Compound; Case; Functional; Remark; Product Cu-Br bond length (new bond) [Å]
bare Cu2O(111) slab; "etch step *Cu + *OH + HBr(g) → *Cu-Br + H2O(g) (HBr turning OH into H2O; once the site has reacted with 1 HBr), computational cell spanning 1.24 nm² in the surface plane"; r2SCAN+rVV10; the surface is metastable, as it has a lower form; 2.24